B2GP-PLYP-D3(BJ)//ωB97X-D3(BJ) predicts that the gas-phase dissociative ionization e⁻ + TiCl3(NHtBu) → TiCl2(NHtBu)⁺ (rearranged) + Cl + 2 e⁻ (remark: not checked against measurements) has a thermochemical threshold energy at 0 K of 11.47 eV.
PBE0-D3(BJ)//ωB97X-D3(BJ) predicts that gas-phase NH$_{3}$⁺ formation via e⁻ + AlCl(NH$_{3}$) → AlCl + NH$_{3}$⁺ + 2e⁻ (remark: not checked against measurements) has a thermochemical threshold energy at 0 K of 10.52 eV.
PBE0-D3(BJ)//ωB97X-D3(BJ) predicts that the gas-phase dissociative ionization e⁻ + SiMe2(NMe2)2 → SiMe(NMe2)2⁺ + CH3 + 2 e⁻ (remark: not checked against measurements) has a thermochemical threshold energy at 0 K of 8.96 eV.
ωB97M-V//ωB97X-D3(BJ) gives the gas-phase ion-pair dissociation e⁻ + IrCl(CO) → Ir(CO)⁺ + Cl⁻ + e⁻ (remark: not checked against measurements) a thermochemical threshold energy at 0 K of 8.33 eV.
CCSD(T)//ωB97X-D3(BJ) predicts that the gas-phase ion-pair dissociation e⁻ + ZnHBr → ZnBr⁺ + H⁻ + e⁻ (remark: not checked against measurements) has a thermochemical threshold energy at 0 K of 11.29 eV.
B2GP-PLYP-D3(BJ)//ωB97X-D3(BJ) gives the gas-phase dissociative ionization e⁻ + Fe(CO)4(CNMe) → Fe(CO)3(CNMe)⁺ + CO + 2 e⁻ (CNMe: methyl isocyanide) (remark: this method's mean absolute error is over its lab check's limit; the double hybrid and the other functionals disagree; a ground state's spin is unsure) a thermochemical threshold energy at 0 K of 9.98 eV.
CCSD(T)//ωB97X-D3(BJ) predicts that the gas-phase ion-pair formation e⁻ + GeMe(CF3) → GeMe⁺ + CF3⁻ + e⁻ (remark: not checked against measurements) has a thermochemical threshold energy at 0 K of 8.07 eV.
PBE0-D3(BJ)//ωB97X-D3(BJ) gives the gas-phase ion-pair formation e⁻ + PH2(OiPr) → PH2⁻ + OiPr⁺ (rearranged) + e⁻ (remark: not checked against measurements) a thermochemical threshold energy at 0 K of 7.73 eV.